K₃Mn₄Ta₃O₁₇ (P3m1, #156) was studied in r2SCAN meta-GGA, where its volume per atom equals 11.2 Å³ per atom.
Within r²SCAN+rVV10, Ge₂MoO₇ (P2₁, #4) is found to have a volume per atom of 12.9 Å³ per atom.
LuScVFe₃ (P6₃mc, #186) was studied in r2SCAN meta-GGA, where its shear modulus equals 55 GPa and its modulus of elasticity in tension equals 137 GPa.
MgRu₂Te₅ (Pca2₁, #29) was studied in r²SCAN+rVV10, where its enthalpy of formation equals -0.47 eV/atom.
Ti₂TcO₆ (Pnnm, #58) was studied in r2SCAN meta-GGA, where its B0 equals 238 GPa.
Within HSE06 hybrid DFT, Zn2SiSe4 (I-4) is found to have a magnetic moment per atom of 0.00 μ_B/atom.
NbV₅Hg₂ (0 0 1) (P4̄m2, #115) was studied in r2SCAN meta-GGA, where its surface energy γ equals 1.94 J m⁻².
Ag₂PtMoTe₆ (P3m1, #156) was studied in r²SCAN+rVV10, where its magnetic moment per atom equals 0.00 μ_B/atom.
Ca2MnFeO5 (Pnma) was studied in r²SCAN+U, where its crystal density equals 4.07 g/cm³ and its energy relative to competing phases equals 6 meV atom⁻¹.
Within r²SCAN+rVV10, Co₃Ga₂ (R3̄m, #166) (remark: the magnetic order is undecided) is found to have a largest atomic magnetic moment of 2.24 μ_B, a magnetic polarization J of 0.69 T, a magnitude of the spin polarisation P at the Fermi energy of 16 % and a ferromagnetic stabilization energy relative to the lowest competing magnetic order of 3 meV per magnetic atom.
MgAu2S2 (I41/amd) was studied in r²SCAN+rVV10, where its volume per atom equals 20.4 Å³ per atom.
HfTi₈PbSi₂C₆ (P3̄m1, #164) was studied in r2SCAN meta-GGA, where its crystal density equals 6.42 g/cm³, its energy relative to competing phases equals 40 meV atom⁻¹, its atomization energy per atom equals 6.52 eV/atom and its density of states at the Fermi level equals 0.38 per eV per atom.
Ni₂PdSnO₅ (P1, #1) was studied in r²SCAN+U+rVV10, where its volume per atom equals 10.9 Å³ per atom.
Within r2SCAN meta-GGA, CaMgPb (Pnma, #62) is found to have a magnetic moment per atom of 0.00 μ_B/atom.
silicon carbide (SiC) (R3̄m, #166) was studied in r²SCAN+rVV10, where its calculated smallest direct band-gap energy Eg,dir equals 2.07 eV. Experimentally, SiC (3C, F-43m) has a smallest direct gap of 6.0 eV (298 K).
Within r²SCAN+U, Fe₂Ti₂O₇ (Cc, #9) is found to have a magnetic moment per atom of 0.00 μ_B/atom.
Within r2SCAN meta-GGA, Mg₆CrO₇ (C2/m, #12) is found to have a B0 of 165 GPa.
Ga₂Sn₂O₇(N₂O) (P2₁, #4) was studied in r²SCAN+rVV10, where its enthalpy of formation equals -1.54 eV/atom.
TiPt₃Sb₅ (P1, #1) was studied in r²SCAN+rVV10, where its enthalpy of formation equals -0.56 eV/atom.
VWSn₂ (Pmma, #51) was studied in r2SCAN meta-GGA, where its enthalpy of formation equals 0.00 eV/atom.
Within r2SCAN meta-GGA, Cs₄PH₂I₃ (0 0 1) (Fmm2, #42) is found to have a surface energy γ of 0.13 J m⁻².
GeSeS₂ (R3̄, #148) was studied in HSE06 with spin-orbit coupling, where its ΔEg (smallest vertical gap minus band gap, HSE06 with SOC) equals 0.04 eV and its SOC-induced band gap narrowing (HSE06) equals 0.08 eV.
Within r2SCAN meta-GGA, Ni₂Pd₃Au (P4mm, #99) is found to have a B0 of 184 GPa.
Ni3Fe2GeO8 (R-3m) (start: HSE06) was studied in G₀W₀@HSE06, where its HSE06+G0W0 band gap equals 3.73 eV, its smallest same-spin direct gap from G0W0 on top of HSE06 equals 3.91 eV, its exchange splitting of the conduction band minimum from G0W0 on top of HSE06 equals 0.49 eV and its VBM exchange splitting ΔEex (G₀W₀/HSE06) equals 0.15 eV.
Zn₃AlSb₃ (C2/m, #12) was studied in r²SCAN+rVV10, where its enthalpy of formation equals -0.07 eV/atom.
Within r2SCAN meta-GGA, BaLa₅Ir₃ (Pnma, #62) is found to have an enthalpy of formation of -0.64 eV/atom.
Within r2SCAN meta-GGA, KAl₂TaO₆ (C2/m, #12) is found to have a calculated E_gap of 3.38 eV.
Within r2SCAN meta-GGA, ordered CuI₀.₇₅Br₀.₂₅ (0 1 0) (Cm, #8) is found to have a surface energy γ of 0.16 J m⁻².
Within r2SCAN meta-GGA, WCo4IrB2 (P21/m) is found to have an enthalpy of formation of -0.12 eV/atom.
Ge₆AsTe₆Br₃ (R3m, #160) was studied in vdW-DF-cx, where its magnetic moment per atom equals 0.00 μ_B/atom.
Within r2SCAN meta-GGA, RbNaZn₂Se₃ (P2₁2₁2₁, #19) (spin polarization neglected) is found to have a volume per atom of 26.3 Å³ per atom.
Within PET-MAD, harmonic, on a structure that the potential relaxed and DFT didn't, K₂Ba₂SCl₄ (Cm, #8) is found to have a lowest zone-center optical phonon frequency (MLIP, imaginary shown as negative) of 10 cm⁻¹, a highest Γ-point phonon frequency without LO-TO splitting (machine-learning potential) of 236 cm⁻¹, a minimum phonon frequency over cell-doubling q-points with a machine-learned interatomic potential (negative values denote imaginary frequencies) of 4 cm⁻¹, a frequency of the most unstable phonon mode with a machine-learned interatomic potential (negative, or 0 if all modes are stable) of 0 cm⁻¹, a maximum phonon frequency (machine-learning potential) of 262 cm⁻¹ and an average phonon frequency from a machine-learning interatomic potential of 121 cm⁻¹.